First-principles data

Calculations on the tin titanium selenide Sn2TiSe6 (P-31m) with PBEsol+DMFT yield a computed energy band gap of 0.00 eV.